{"formula": "Mo (110), bare", "case": "tetrakis(dimethylamido)molybdenum adsorbed on a full inhibitor layer of bis(dimethylamino)dimethylsilane (bound by SiMe2(NMe2)2 → SiC6H17N2* + ½ H2; 2.0 per nm²), A = 1.54 nm² per cell", "xc": "optB88-vdW//r²SCAN+rVV10", "remark": "not checked against measurements; its electronic state is in doubt", "energy of molecular adsorption, with negative values meaning bound [eV]": -0.72}
{"formula": "w-AlN:Fe with Fe at 4.17% of cation sites", "case": "no applied stress, one SQS realization with cell contents Al46Fe2N48", "xc": "r²SCAN+rVV10", "basal-plane static dielectric constant at fixed strain": 8.01, "static k value along c at fixed strain": 9.45}
{"formula": "AlAs", "sg": "F-43m", "case": "antiphase boundary on (110), after sliding sideways from the ideal structure, under 2% tensile biaxial strain in the plane, repeated every 30 Å", "xc": "HSE06 on r²SCAN geometries", "remark": "not checked against measurements", "calculated bandgap narrowing [eV]": 0.494, "valence-band offset relative to the perfect crystal (positive when the edge is higher) [eV]": 0.415, "conduction band minimum relative to that of the pristine bulk [eV]": -0.079, "calculated bandgap of the fault-free crystal [eV]": 1.956}
{"formula": "underdense amorphous InGaZnO4 of density 5.53 g/cm³", "case": "O atom (bonded to 1 In and 3 Zn at 1.92 to 2.06 Å), quenched sample no. 6, free of defects", "xc": "DFT-r2SCAN", "remark": "such values missed their lab check; a learned potential made the glass; the sign means little, as η is near 1", "¹⁷O C_Q [MHz]": -2.02, "ηQ": 0.96}